MgO (magnesium oxide), pair made of titanium on the magnesium site and scandium on the magnesium site, charge 0, spin 3/2, about C2v symmetry, nucleus: O with 6 Mg at 2.08 to 2.11 Å, 4.7 Å from the atom with the most spin, mean of 2 alike by r2SCAN on HSE06 geometries (remark: in a test radical the isotropic part was over 25% off the all-electron value) → isotropic ¹⁷O hyperfine coupling a -0.59 MHz, axial ¹⁷O hyperfine coupling b (A∥ = a + 2b) -0.13 MHz
clean Si(100)-p(2×2) with buckled dimers, band of the antisymmetric N-C stretch of CH3 bonded to N (mixed with the rock of CH3 bonded to N; the 2nd highest in wavenumber of 3 such; one mode per cell) at the reacting site after the step HfCp(NMe2)3 → Hf(C5H5)(NMe2)2* + NMe2*, A_cell = 1.2 nm² by rev-vdW-DF2 (remark: the product may have lower forms) → mean length of the stretching bonds 1.457 Å
reaction IrCl(CO)3* → IrCl(CO)2* + CO* on Si-terminated IrSi(011) (axes b < a < c) precovered with 19.1 Ir per nm², lateral cell area: 1.57 nm² by rev-vdW-DF2 (remark: this method missed its lab check on clean surfaces' barriers; an adsorbed state may be short-lived; it may split as it lands) → activation barrier from the adsorbed reactant 0.05 eV
Zn2SnO4 (P4122) with Ta on 6.25% of the Sn sites (7.7×10²⁰ cm⁻³), periodic array of neutral dopants, at the undoped r2SCAN lattice by DFT-r2SCAN (remark: not checked against measurements) → mean linear lattice strain if the cell were freed 0.127 %, lattice strain along c if the cell were freed 0.066 %, lattice strain perpendicular to c if the cell were freed 0.158 %, linear lattice strain per dopant density 1.65 Å³, theoretical change in the band gap from the dopants' lattice strain alone -0.014 eV
F at an interstitial site in amorphous InGaZnO4 formed by cooling at 270 K/ps, averaged over sites by DD-PBE0 (remark: a learned potential made the glass; not checked against measurements; a lower hop is often missed; one hop doesn't show how mobile it is) → lowest single-hop barrier (charge -1, F moves to another place) 0.96 eV
[TeO(HO2)(OH)2]− in water, seesaw, singlet, ligand bound by 1 O, protonated at O; ligand, in any protonation state: peroxide by ωB97M-V/SMD//B3LYP-D4 with no outer waters → intrinsic atomic orbital charge on Te 2.00 e, intrinsic atomic orbital charge on the HO2 ligand -0.76 e, intrinsic atomic orbital charge on the oxo ligand -1.11 e, mean intrinsic atomic orbital charge per hydroxide ligand -0.56 e, intrinsic atomic orbital charge on the most positive H 0.399 e
α-cristobalite SiO2(101) surface with 4.9 single silanol groups per nm², gain peak (mostly the O-H stretch of OH bonded to Hf and Si) in the infrared difference spectrum (after less before, reacting groups only, field normal to the surface, 20 cm-1 line width) of the step O-HfCl(OH)2* + H2O → O-Hf(OH)3* + HCl (earlier: HfCl4 binds at O-H and loses Cl as HCl, then H2O replaces the grafted group's Cl with OH, releasing HCl (twice)), A_cell = 1.6 nm² by r2SCAN+rVV10 (remark: not checked against measurements; the product may have lower forms) → infrared intensity gained (per cell, as that of one line of the same height) 6.8 km/mol
gas-phase oxidative addition CuCp + SiH2Cl2 → Cu(SiH2Cl)CpCl by ωB97X-D3(BJ) (remark: a species has a lower, rearranged form; the bond is only partly broken in the product) → Hirshfeld charge on the Cu in the product 0.43 e
(Li, Si) co-doped layered hexagonal AlN with 8.33% Li and 16.7% Si on the cation sites, layers held flat, cell and ions relaxed to zero stress, single Al36Si8Li4N48 SQS cell by DFT (LDA) (remark: not checked against measurements) → energy relative to the wurtzite phase 212.3 meV per formula unit
In-Ga-Zn oxide (amorphous, 2:1:1 metal atomic ratio), O atom (of a hydroxyl; neighbours In at 2.12 Å (which has 6 O), In at 2.12 Å (6 O); H at 0.966 Å; 0.97 Å from the defect) at interstitial H (charge +1; as a hydroxyl; nearest metals In at 2.5 Å, In at 2.5 Å, Ga at 2.5 Å, Ga at 2.5 Å and In at 2.9 Å) by DFT-r2SCAN (remark: such values missed their lab check; a learned potential made the glass) → quadrupole coupling C_Q of ¹⁷O -6.38 MHz, field-gradient asymmetry η 0.13
gaseous NFCl, name: chlorofluoronitrogen by G0W0@ωB97X-D3(BJ)//ωB97X-D3(BJ) (remark: not checked against measurements) → binding energy of occupied level 1 (counted from the highest, with levels of like energy grouped) 11.2 eV, binding energy of occupied level 2 (counted from the highest, with levels of like energy grouped) 12.6 eV, binding energy of occupied level 3 (counted from the highest, with levels of like energy grouped) 12.9 eV, binding energy of occupied level 4 (counted from the highest, with levels of like energy grouped) 13.4 eV, binding energy of occupied level 5 (counted from the highest, with levels of like energy grouped) 13.6 eV, binding energy of occupied level 6 (counted from the highest, with levels of like energy grouped) 13.9 eV
Mg and Zr co-doped wurtzite GaN (8.33% and 8.33% of cation sites, respectively), (0001) film with εxx = εyy = +2% in the film plane, one Ga40Mg4Zr4N48 SQS supercell, all dipoles reversed together via the layered hexagonal structure by r2SCAN+rVV10 (remark: this method missed its lab check; real films switch at far lower fields) → intrinsic coercive field from the path's steepest slope (forward) 28.1 MV/cm, intrinsic coercive field from the path's steepest slope (backward) 28.0 MV/cm
monoclinic zirconia, tin on the zirconium site, overall spin moment 0 μB when the defect charge is 0, 1 μB when it is -1 by DFT-r2SCAN (remark: one charge is never the lowest (negative U); this method missed its lab check) → transition level above valence band (0/-1) 3.90 eV, transition level below conduction band (0/-1) 0.25 eV
amorphous oxide of In and Ga in the atomic ratio 1:2, O atom (bonded to 2 In and 1 Ga at 1.84 to 2.13 Å) (the lower in coupling of 2 such), pristine, quenched model 8 by r2SCAN with semicore states (remark: such values missed their lab check; a learned potential made the glass) → quadrupole coupling C_Q of ¹⁷O 5.51 MHz
amorphous Ga-Zn oxide (Ga:Zn = 2:1), Zn atom (bonded to 3 O and 1 H; to 4 O without the defect; 1.71 Å from the defect) at an O vacancy holding one H (charge +1; as H on metal; the missing O was bonded to 2 Ga and 1 Zn; nearest metals Ga at 1.7 Å, Zn at 1.8 Å, Ga at 3.0 Å, Zn at 3.3 Å and Ga at 3.5 Å) by HSE06 on r2SCAN geometries (remark: such values missed their lab check; a learned potential made the glass) → quadrupole coupling C_Q of ⁶⁷Zn 14.1 MHz
single adsorbed platinum atom on (111)-oriented iridium strained 1.5% in biaxial tension by r2SCAN+rVV10 → distance to the nearest Ir atom (at its lowest site) 2.56 Å, height above the clean surface's outermost atom (at its lowest site) 2.01 Å, Bader charge (at its lowest site) -0.16 e, magnitude of its Hirshfeld spin moment (at its lowest site) 0.00 μB